Computed values

AlAsGaN in #156 by DFT-PBEsol => density 4.653 g/cm³, mean distance to the nearest neighbour 2.100 Å, lattice constant a 3.579 Å, lattice constant c 11.94 Å, mean distance from the As site to its 4 nearest neighbours 2.369 Å
Ni5Cu3Sn4 in P3m1 by DFT-PBEsol => density 9.526 g/cm³, mean distance to the nearest neighbour 2.547 Å, lattice constant a 4.256 Å, lattice constant c 10.66 Å, mean distance from the Sn site to its 14 nearest neighbours 2.836 Å
B3In2P5 in #44 by DFT-r2SCAN => density 4.242 g/cm³, mean distance to the nearest neighbour 2.110 Å, lattice constant a 3.502 Å, lattice constant b 17.66 Å, lattice constant c 5.276 Å, mean distance from the P site to its first shell of neighbours 2.051 Å
Co3Si4W in #146 by DFT-PBEsol => density 8.326 g/cm³, mean distance to the nearest neighbour 2.314 Å, lattice constant a 6.396 Å, lattice constant c 7.989 Å, mean distance from the W site to its 13 nearest neighbours 2.630 Å
As2In4NP in #160 by DFT-PBEsol => density 5.638 g/cm³, mean distance to the nearest neighbour 2.434 Å, lattice constant a 4.067 Å, lattice constant c 40.35 Å, mean distance from the In site to its first shell of neighbours 2.504 Å
Ca2NbO6Sc in #25 by DFT-PBEsol => density 3.982 g/cm³, mean distance to the nearest neighbour 2.007 Å, lattice constant a 3.947 Å, lattice constant b 7.915 Å, lattice constant c 4.191 Å, mean distance from the Ca site to its 12 nearest neighbours 2.839 Å
CuO in #186 by DFT-PBEsol => density 5.995 g/cm³, mean distance to the nearest neighbour 1.898 Å, lattice constant a 3.084 Å, lattice constant c 5.349 Å, mean distance from the Cu site to its 4 nearest neighbours 1.931 Å [observed: CuO (tenorite, C2/c): density = 6.51 g/cm³ (calculated from unit cell)]
In2AuCl3 in P-3m1 by DFT-PBEsol => density 5.618 g/cm³, mean distance to the nearest neighbour 2.921 Å, lattice constant a 4.214 Å, mean distance from the In site to its 6 nearest neighbours 3.102 Å
PbCdS2 in Cm by DFT-PBEsol => density 7.058 g/cm³, mean distance to the nearest neighbour 2.760 Å, lattice constant a 20.75 Å, lattice constant b 4.001 Å, lattice constant c 6.917 Å, β of the conventional cell 109.4 °
Al2CaO6Zr in #123 by DFT-PBEsol => density 4.830 g/cm³, mean distance to the nearest neighbour 1.964 Å, lattice constant a 3.633 Å, lattice constant c 7.325 Å, mean distance from the Ca site to its 12 nearest neighbours 2.677 Å
Al3B3N5Sb in #156 by rev-vdW-DF2 => density 3.154 g/cm³, mean distance to the nearest neighbour 1.779 Å, lattice constant a 2.993 Å, lattice constant c 20.71 Å, mean distance from the Sb site to its 3 nearest neighbours 2.339 Å
Ge2Ta in #70 by DFT-PBEsol => density 11.32 g/cm³, mean distance to the nearest neighbour 2.626 Å, lattice constant a 4.971 Å, lattice constant b 8.683 Å, lattice constant c 8.867 Å, mean distance from the Ta site to its 10 nearest neighbours 2.794 Å [observed: Ge2Ta (CrSi2 type, P6222): density = 11.392 g/cm³ (X-ray density)]